Computed values

Task: estimate the GGA-PBE result for Cr2AlB2 in Cmmm.
Answer: V/N 9.5 Å^3/atom

Q: What does PET-MAD-S 1.6+D3(BJ) (machine-learned potential) give for ordered CdSe₀.₅Te₀.₅ in P3m1?
A: The V/N is 31.4 Å^3/atom.

Task: estimate the GGA-PBE result for orthorhombic BaI₂ (under biaxial strain of +3% in the (001) plane).
Answer: lowest zone-center optical phonon frequency (negative if imaginary) 14.69 1/cm

Q: What does HSE06@PBE give for a two-dimensional crystal of ordered GaSe₀.₇₅S₀.₂₅?
A: The computed energy gap is 2.87 eV.

Task: estimate the GGA-PBEsol result for Cr4ZrMo3N8 in Cm (-2.4% uniaxial strain along [010]).
Answer: longest Zr–X distance (X = first-shell neighbor) 2.278 Å and mean transverse normal strain 0.599 %

Q: What does GGA-PBE give for Y₆ScInN₈ in C2/m (uniaxial strain ε = +2.25% along [001])?
A: The V/N is 14.3 Å^3/atom.

Q: What does rev-vdW-DF2 give for Sc₂Ge₂Te₅ in P3̄m1 (under biaxial strain of -0.75% in the (0001) plane)?
A: The lattice constant a is 4.138 Å, the cell length c is 17.15 Å, the mass density is 5.701 g/cc, the ⟨dNN⟩ is 2.910 Å, the shortest Te–neighbor distance in the first coordination shell is 2.837 Å and the longest Te–X distance (X = first-shell neighbor) is 3.056 Å.

Q: What does r2SCAN meta-GGA give for HfWMo₂N₄ in C2/m?
A: The lattice constant a is 12.48 Å, the unit-cell edge length b is 2.923 Å, the cell length c is 5.009 Å, the mass density is 12.09 g/cc, the ⟨dNN⟩ is 2.183 Å and the β (conventional cell) is 113.4 deg.

Task: estimate the GGA-PBE result for Ga₂AlPAs₂ in P3m1.
Answer: c13 31.21 GPa, c33 141.1 GPa and c44 38.20 GPa

Q: What does GGA-PBE give for ordered Sn₀.₁₂₅Ge₀.₈₇₅ in P3m1?
A: The V/N is 25.4 Å^3/atom.

Q: What does GGA-PBE give for Pb2MgS2Se in P-3m1 (+3% biaxial strain in the (0001) plane)?
A: The lowest zone-center optical phonon frequency (negative if imaginary) is 46.00 1/cm.

Q: What does r2SCAN meta-GGA give for BaPdO₂ in P4/mmm (remark: doubtful)?
A: The average DOS within approximately ±0.2 eV of the Fermi level is 0.416 states/eV per atom.

Task: estimate the GGA-PBEsol result for FeCo3PtNi3 in Pmm2 (+1.2% uniaxial strain along [010]).
Answer: longest Co–X distance (X = first-shell neighbor) 2.598 Å and mean transverse normal strain -0.286 %

Task: estimate the GGA-PBE result for Sr2FeP3 in P21/c.
Answer: magnetization M 0.00 μB per atom

Q: What does GGA-PBEsol give for BaMg₂Pb₂ in P4/nmm (under biaxial strain of -0.75% in the (001) plane)?
A: The average DOS within approximately ±0.2 eV of the Fermi level is 0.218 states/eV per atom, the strain energy is 0.737 meV atom⁻¹ and the mean in-plane stress (negative in compression) is -0.505 GPa.

Q: What does PET-OMat-S (machine-learned potential) give for PbCdSSe in Pmm2?
A: The compression modulus is 29 GPa.

Task: estimate the SevenNet-l3i5 (machine-learned potential) result for TiVO₄ in I4̄m2 (under biaxial strain of +1% in the (110) plane).
Answer: V/N 11.7 Å^3/atom

Q: What does GGA-PBE give for SrCo6As4 in P-6m2?
A: The lattice constant a is 6.874 Å and the cell length c is 3.702 Å.

Q: What does GGA-PBE give for TaCr₅N₆ in P6̄m2 (under 12 GPa pressure)?
A: The lattice constant a is 2.712 Å, the cell length c is 15.72 Å, the mass density is 8.708 g/cc, the ⟨dNN⟩ is 2.027 Å, the shortest Cr–neighbor distance in the first coordination shell is 2.011 Å and the longest Cr–X distance (X = first-shell neighbor) is 2.023 Å.

Q: What does PET-OMat-S (machine-learned potential) give for PbHgSeTe in Pmm2?
A: The ΔEf is -0.22 eV per atom.

Q: What does PBE+D3(BJ) give for In₂AlAs₃ in P3m1?
A: The computed energy gap is 0.15 eV.

Q: What does MACE-MPA-0+D3(BJ) (machine-learned potential) give for LaSi₂NbO₈ in I4̄m2?
A: The V/N is 12.0 Å^3/atom.

Task: estimate the SevenNet-0 (machine-learned potential) result for ordered Fe₂As₀.₅P₀.₅ in P4mm (under biaxial strain of +1.2% in the (001) plane).
Answer: V/N 12.2 Å^3/atom

Q: What does GGA-PBE give for WReSSe₃ in P3m1?
A: The magnetization M is 0.08 μB per atom.